## Nb₂Fe₅GeB₂ [P4/mbm]
DFT (r2SCAN) results
ρλ product along the least favorable axis: 51.3 ×10⁻¹⁶ Ω m²
transport spin polarization Pt: 1 %

## HfZrO [P3m1]
DFT (r2SCAN) results
ρλ product along the least favorable axis: 24.5 ×10⁻¹⁶ Ω m²

## Y₂Mg₃In₃ [Pmmm]
DFT (r2SCAN) results
ρλ product along the least favorable axis: 18.8 ×10⁻¹⁶ Ω m²

## Ba3MgZn [Cmcm]
DFT (r2SCAN) results
ρλ product along the least favorable axis: 51.9 ×10⁻¹⁶ Ω m²

## NbVAl [Pnma]
DFT (r2SCAN) results
ρλ product along the least favorable axis: 22.8 ×10⁻¹⁶ Ω m²

## Y₂BiAs [R3̄m]
r2SCAN+rVV10 results
ρλ product along the least favorable axis: 66.8 ×10⁻¹⁶ Ω m²

## BaIn₁₁Ga [C2/m]
DFT (r2SCAN) results
ρλ product along the least favorable axis: 15.6 ×10⁻¹⁶ Ω m²

## YMg2CBi [P4/mmm]
DFT (r2SCAN) results
ρλ product along the least favorable axis: 108 ×10⁻¹⁶ Ω m²

## epsilon-NbN [P6₃/mmc]
DFT (r2SCAN) results
ρλ product along the least favorable axis: 36.2 ×10⁻¹⁶ Ω m²

## Ta₂V₄Co₃C₃ [C2/c]
DFT (r2SCAN) results
ρλ product along the least favorable axis: 25.9 ×10⁻¹⁶ Ω m²
transport spin polarization Pt: 3 %

## Sc₆RhAg [I4/mmm]
DFT (r2SCAN) results
ρλ product along the least favorable axis: 106 ×10⁻¹⁶ Ω m²

## Ru₂NbSn [I4/mmm]
DFT (r2SCAN) results
ρλ product along the least favorable axis: 55.7 ×10⁻¹⁶ Ω m²

## Mg₂Pt₂In [Immm]
DFT (r2SCAN) results
ρλ product along the least favorable axis: 21.9 ×10⁻¹⁶ Ω m²

## Y₂Co₃NiGe₄ [P4̄m2]
DFT (r2SCAN) results
ρλ product along the least favorable axis: 23.3 ×10⁻¹⁶ Ω m²

## Ba₂Mg₃In [R3̄m]
DFT (r2SCAN) results
ρλ product along the least favorable axis: 21.5 ×10⁻¹⁶ Ω m²

## CaZn₄ [I4/mmm]
DFT (r2SCAN) results
ρλ product along the least favorable axis: 10.6 ×10⁻¹⁶ Ω m²